wurtzite gallium nitride (space group P63mc, hexagonal), defect pair of a Be interstitial and Ga-site B (Be_{i}–B_{Ga}), charge 0, C1 but nearly Cs symmetry, local vibrational mode: the 8th highest of 13, mostly of atoms other than the defect's B and Be, in a phonon gap by r2SCAN meta-GGA => proportion of the vibrational mode's kinetic energy localised on the beryllium of the defect 0.04
4H-silicon carbide, defect pair of a Si-site vacancy and Si-site P (VSi–PSi), 4H polytype, charge -1, Cs symmetry, local vibrational mode: the 2nd highest of 2, mostly of atoms other than the defect's P, in a phonon gap by r2SCAN meta-GGA => kinetic energy fraction of the mode localized on a C neighbor at 1.86 Å from the defect P 0.46, kinetic energy distribution (KED) fraction for one carbon atom in the vicinity of the defect 0.10, kinetic energy fraction of the mode localized on a C neighbor at 1.84 Å from the defect P 0.09, proportion of the vibrational mode's kinetic energy localised on the phosphorus of the defect 0.05